First-principles data

Within r2SCAN, Pt_Al× in trigonal HfPtAl (P31m) (27-atom supercell) is found to have a mean outward shift of the defect site's first shell of neighbours of 0.000 Å and a largest shift of a host atom of 0.246 Å.
V_Br× (site 1 of 2) in tetragonal Rb₂WClBr₅ (I4mm) (36-atom supercell) was studied in r2SCAN, where its mean outward shift of the defect site's first shell of neighbours equals 0.437 Å and its largest shift of a host atom equals 0.437 Å.
Within r2SCAN, V_Cu× in tetragonal TiCuAl₄ (I4/mmm) (24-atom supercell) is found to have a mean outward shift of the defect site's first shell of neighbours of -0.001 Å and a largest shift of a host atom of 0.012 Å.
Within r2SCAN, a neutral O vacancy (site 4 of 4) in ZnV2O4 (R3m) (28-atom cell) is found to have a mean outward shift of the defect site's first shell of neighbours of -0.164 Å and a largest shift of a host atom of 0.711 Å.
V_Mo× in cubic Mo₃Ni (Pm3̄n) (32-atom supercell) was studied in r2SCAN, where its mean outward shift of the defect site's first shell of neighbours equals -0.046 Å and its largest shift of a host atom equals 0.143 Å.
Within r2SCAN, V_Ga× (8-fold site) in hexagonal BaMg₆Ga₄ (P6̄m2) (33-atom supercell) is found to have a mean outward shift of the defect site's first shell of neighbours of -0.023 Å and a largest shift of a host atom of 0.100 Å.
Al_Sb× (site 4 of 4) in orthorhombic In₆AlSb₇ (Imm2) (28-atom supercell) was studied in r2SCAN, where its mean outward shift of the defect site's first shell of neighbours equals -0.119 Å and its largest shift of a host atom equals 0.188 Å.
Ga_As× (site 5 of 6) in trigonal Ga₃Al₂BAs₆ (P3m1) (48-atom supercell) was studied in r2SCAN, where its mean outward shift of the defect site's first shell of neighbours equals 0.004 Å and its largest shift of a host atom equals 0.082 Å.